First-principles data

vdW-DF-cx run on monoclinic ordered Ge0.5Si0.5O2 (P2_1/c), (001) facet, 9.4 Å thick finished: ionisation energy = 7.08 eV